Formula, Case, Theory, Remark, Result
C2H6/NiAl(100) (Al-terminated), -, detailed balance with unit sticking on optB88-vdW//rev-vdW-DF2, the same calculation in rev-vdW-DF2 missed its lab check on binding energies, log10(kd/s⁻¹) for desorption at 200 °C 11.4; log10(kd/s⁻¹) for desorption at 300 °C 11.6; log10(kd/s⁻¹) for desorption at 400 °C 11.8
AlCpCl2 adsorbed on Al-terminated D023-ZrAl3(110), -, detailed balance with unit sticking on rev-vdW-DF2, this method missed its lab check on binding energies, log10(kd/s⁻¹) for desorption at 200 °C -6.8; log10(kd/s⁻¹) for desorption at 300 °C -2.6; log10(kd/s⁻¹) for desorption at 400 °C 0.3
AlH2(iPr-amd) adsorbed on Al/Cu-terminated η2-CuAl(001) (axes b < c < a), "iPr-amd: N,N'-diisopropylacetamidinate", detailed balance with unit sticking on rev-vdW-DF2, this method missed its lab check on binding energies, log10(kd/s⁻¹) for desorption at 200 °C -2.5; log10(kd/s⁻¹) for desorption at 300 °C 1.4; log10(kd/s⁻¹) for desorption at 400 °C 4.1
Al(CH3)3/Rh(100), -, detailed balance with unit sticking on rev-vdW-DF2, this method missed its lab check on binding energies, log10(kd/s⁻¹) for desorption at 200 °C -5.1; log10(kd/s⁻¹) for desorption at 300 °C -0.9; log10(kd/s⁻¹) for desorption at 400 °C 2.0
Al(N(CH3)2)I2 adsorbed on Al/Cu-terminated θ-CuAl2(101), -, detailed balance with unit sticking on RPBE//rev-vdW-DF2, the same calculation in rev-vdW-DF2 missed its lab check on binding energies, log10(kd/s⁻¹) for desorption at 200 °C 9.2; log10(kd/s⁻¹) for desorption at 300 °C 10.8; log10(kd/s⁻¹) for desorption at 400 °C 11.8
AlCl2I adsorbed on Al-terminated Ni2Al3(10-11), -, detailed balance with unit sticking on optB88-vdW//rev-vdW-DF2, the same calculation in rev-vdW-DF2 missed its lab check on binding energies, log10(kd/s⁻¹) for desorption at 200 °C -12.0; log10(kd/s⁻¹) for desorption at 300 °C -7.0; log10(kd/s⁻¹) for desorption at 400 °C -3.5
Ru(C6H6)(chd) adsorbed on Al/Ru-terminated RuAl(110), "chd: 1,3-cyclohexadiene", detailed balance with unit sticking on rev-vdW-DF2, this method missed its lab check on binding energies, log10(kd/s⁻¹) for desorption at 200 °C 5.9; log10(kd/s⁻¹) for desorption at 300 °C 7.9; log10(kd/s⁻¹) for desorption at 400 °C 9.2
Al(Me-amd)(C2H5)2 adsorbed on Al/Rh-terminated RhAl(110), "Me-amd: N,N'-dimethylacetamidinate", detailed balance with unit sticking on rev-vdW-DF2, this method missed its lab check on binding energies, log10(kd/s⁻¹) for desorption at 200 °C 2.3